Zr2Ni3Sn2 (R3m) by DFT-r2SCAN -> elastic constant (C11) 226 GPa, elastic constant (C12) 115 GPa, elastic constant (C13) 96.0 GPa, elastic constant (C33) 208 GPa, elastic constant (C44) 57.3 GPa, elastic constant (C14) -15.1 GPa
monoclinic RhCu11 (#12) by DFT-r2SCAN -> elastic constant (C44) 83.7 GPa, elastic constant (C55) 60.1 GPa, elastic constant (C66) 44.7 GPa, elastic constant (C15) 21.7 GPa, elastic constant (C25) 21.5 GPa, elastic constant (C35) -40.6 GPa
tetragonal YZn4 (#139) by DFT-r2SCAN -> elastic constant (C11) 119 GPa, elastic constant (C12) 61.6 GPa, elastic constant (C13) 73.9 GPa, elastic constant (C33) 114 GPa, elastic constant (C44) 45.9 GPa, elastic constant (C66) 37.8 GPa
monoclinic Rb2PbThSe4 (#10) by r2SCAN+rVV10 -> elastic constant (C46) 9.9 GPa